First-principles data

HSE06 gives Bᵢ in 4H-silicon carbide a shortest B–C separation, defect charge -1 of 1.45 Å.
DD-RSH-CAM predicts that interstitial B in C (Fd-3m) has a shortest B–C separation, defect charge +1 of 1.32 Å.